Computed values

DFT (r2SCAN) predicts that InGa12AlN14 in R3 has a magnetic moment of 0.0 μB/atom.